Computed values

ordered Nb0.5Ta0.5W0.5Mo0.5 (Pmmm) by PET-MAD-S 1.6 (machine-learned potential) → cell volume per atom 16.9 Å^3/atom